Calculated properties

Ni$_2$CuAl (#225) was studied in HSE (remark: doubtful: it includes the strain energy of another functional's geometry), where its energy relative to the P4/mmm structure equals 16.95 meV/atom.